* Mn2Am2O7 (Fd-3m): r2SCAN+U heat of formation -2.61 eV atom⁻¹
* Np1 O6 Sr1 Ti1 (P-31c): r2SCAN+U energy above the convex hull 42 meV/atom, crystal density 5.84 g/cm3